{"formula": "ordered In0.25Ga0.5Al0.25Sb", "sg": "#38", "xc": "LDA", "formation energy [eV per atom]": -0.11}